Calculated properties

Q: What does r2SCAN+rVV10 give for interstitial N in cristobalite-like GeSe2 (space group I-42d)?
A: The distance from the N atom to its nearest neighbour, Se (charge +1) is 1.81 Å, the distance from the N atom to its nearest neighbour, Se (charge 0) is 1.81 Å and the distance from the N atom to its nearest neighbour, Ge (charge -1) is 1.89 Å.